Simulation summary

Formula; System; Method; Paramagnetic DMFT band gap [eV]; Largest PM-state long-lived site magnetic moment along one axis calculated with DMFT [Bohr magnetons]; Largest single-axis instantaneous local moment from dynamical mean-field theory [Bohr magnetons]
calcite-type CrBO3; double counting: following, kelvin: 600; r²SCAN+DMFT at 600 K, paramagnetic; 3.5; 2.95; 3.08